Computed values

hexagonal GaN, oxygen at an interstitial site, net charge -2 e
functional: DFT-r2SCAN
interatomic separation r(O-Ga) for the 3 Ga atoms closest to O: 1.89 Å
k_stretch(O–Ga) for the 3 nearest Ga atoms: 9.6 eV/Å²
interatomic separation r(O-N) for the 3 N atoms closest to O: 2.37 Å
k_stretch(O–N) for the 3 nearest N atoms: 8.1 eV/Å²
oxygen–gallium separation for the 4th to 6th closest neighbouring gallium atoms: 2.49 Å
radial spring constant between oxygen and the 4th to 6th closest gallium atoms: -1.8 eV/Å²